- rhombohedral Ni8MnY3 [#160]: r2SCAN total magnetic moment per atom 0.5 μB/atom
- magnesium indium sulfide(1 0 0) slab [Fd$\bar{3}$m]: r2SCAN+rVV10 surface energy γ 0.6 J/m²
- SbAsSe$_{3}$ [Pnma], Sb interstitial (Sb$_{i}$): a hydrogen-like model (on r2SCAN+rVV10's band mass) (remark: a hydrogen-like estimate) donor ionisation energy E$_{C}$ − E$_{D}$ calculated with HSE06 0.00 eV
- Al$_{4}$NiGd [Cmcm]: r2SCAN elongation ratio of the Wulff shape 1.01, Wulff shape flatness 1.003, Wulff area fraction of the main facet family 36 %, average surface energy of the equilibrium crystal shape 1.50 J/m², formation energy of a 5 nm nanoparticle -0.368 eV/atom, sphericity of the Wulff shape 0.96